First-principles data

PBEsol gives Ca2AuZn3 (Cm, monoclinic) (remark: without LO-TO splitting) a highest Γ-point phonon frequency of 200 cm^-1.

rVV10 gives Br4ICl3 (Imm2, orthorhombic) an average electron effective mass of 1.39 m0.

r2SCAN+SOC predicts that ScTa3Zr2 (P-62m) has an E_form of 0.24 eV per atom.

HSE06 gives NiSnO3 (R-3) (-2.25% uniaxial strain along [11-20]) a calculated band gap of 3.37 eV.